First-principles data

Within r²SCAN, Re substituting for V in CaV2O6 (C2/m) (25% Re) is found to have a lattice constant a of 10.29 Å, a lattice constant b of 3.718 Å, a lattice constant c of 7.097 Å, a mean distance from the doped site to its 5 nearest neighbours of 1.859 Å and a change in volume per atom of 3.255 %.

Within r²SCAN, Cl5CsPb2 (Immm) is found to have a lattice constant a of 4.366 Å, a lattice constant b of 7.432 Å and a lattice constant c of 15.44 Å.